DFT results

[PET-OMAD-S (machine-learned potential)] NiO (Fm-3m), (001) surface, 6.1 Å film: γ_surf = 0.50 J/m²
[r2SCAN] AuIn2Ni3 (I4mm, no. 107), (100)-oriented surface, 3.9 Å thick film (remark: doubtful: it includes the strain energy of another functional's geometry): γ_surf = 1.20 J/m²